| formula | system | theory | remark | E$_b$ (positive if bound) vs. interstitial F 7.0 Å into amorphous InGaZn$_4$O$_7$, E$_F$ at the conduction band minimum of amorphous InGaZn$_4$O$_7$ [eV] |
|---|---|---|---|---|
| oxygen vacancy with incorporated fluorine near the interface between amorphous Al$_2$O$_3$ and the amorphous InGaZn$_4$O$_7$ beneath it | 2.2 Å into the amorphous InGaZn4O7 from interface 1 | HSE06 hybrid DFT | one site in one model; not checked against measurements | 1.04 |